Simulation summary

With hybrid DFT (HSE06), we obtain for the complex formed by an Y atom occupying an Al lattice site and a Ga atom occupying an Al lattice site in AlN (charge +1, spin 1/2, about C1 symmetry, nucleus: Al with 4 N at 1.85 to 1.91 Å, 1.91 Å from the atom with the most spin) an e²qQ/h of ²⁷Al of 7.78 MHz, a η$_{Q}$ of 0.65, a Voronoi spin population of the atom of -0.006 electrons, a PAW-sphere s spin population of the atom of -0.003 electrons, an atomic p spin population ρ$_{p}$ (PAW sphere) of -0.005 electrons and a d-orbital spin population in the atom's PAW sphere of 0.003 electrons.